Simulation summary

r2SCAN+rVV10 gives H2 adsorbed on a full inhibitor layer of bis(dimethylamino)dimethylsilane (bound by SiMe2(NMe2)2 + H* → SiC4H12N* + C2H7N; 1.8 per nm²) on amorphous Al2O3 with 7.2 OH per nm² (1.11 nm² cell) (remark: one patch of a glass that a learned potential made; the slab has a lower form) a shortest adsorbate–surface H–Al distance (H of the adsorbate, Al of the surface) of 2.83 Å and an adsorbate net charge from Bader analysis of -0.01 e.